DFT results

With HSE06, we obtain for the F–Ti complex (FO–TiHf) in monoclinic HfO2 (O site with 3 Hf ligands, mean bond length 2.08 Å, net spin moment 1 μB when the charge is 0 and 2 μB when it is -1) (remark: the host also self-traps holes; such values missed their lab check) a PL band width W(0 K) for hole capture by the -1 state of 0.57 eV.
With r2SCAN, we obtain for a substitutional Te impurity at the O site (TeO) in α-Al2O3 (total magnetic moment 1 μB for q = +1 and 0 μB for q = 0) (remark: such values missed their lab check) an emission linewidth at 0 K for electron capture by the +1 charge state of 0.66 eV and a PL band width W(0 K) for hole capture by the 0 state of 0.61 eV.